Simulation summary

r²SCAN run on ordered CaZn1.5Cd0.5SeTe2 in C2 (remark: doubtful) finished: hole mass (harmonic mean over directions) = 1.066 m_e
WC run on Mg2LaCdP3 in P63/mmc finished: hole mass (harmonic mean over directions) = 0.216 m_e
LDA run on CsRbHgGeSe4 in I222 finished: hole mass (harmonic mean over directions) = 0.542 m_e, shear modulus (Hill average) = 10.65 GPa, Young's modulus (Hill average) = 28.20 GPa, highest zone-centre vibration of the computed cell = 264.3 cm⁻¹, Poisson's ratio (Hill average) = 0.324, longitudinal speed of sound in a polycrystal = 2.660 km/s
r²SCAN run on Na2CoSnO4 in P2/m (remark: doubtful) finished: hole mass (harmonic mean over directions) = 9.223 m_e
GGA-PBEsol run on ZnCd4In2S8 in I-4m2 finished: hole mass (harmonic mean over directions) = 0.402 m_e, shear modulus (Hill average) = 18.72 GPa, Young's modulus (Hill average) = 49.65 GPa, elastic constant C11 = 74.51 GPa, elastic constant C12 = 24.34 GPa, elastic constant C13 = 41.68 GPa
r²SCAN run on Rb2BeCdAs2 in P-4m2 finished: hole mass (harmonic mean over directions) = 0.427 m_e
PBEsol+D3(BJ) run on GaAl2P2Sb in I-4m2 finished: hole mass (harmonic mean over directions) = 0.223 m_e
LDA run on Ba2SrIn3Sn3H3 in R3 finished: hole mass (harmonic mean over directions) = 0.102 m_e, energy of mixing from BaInSnH and SrInSnH in the P3m1 structure = -0.048 meV/atom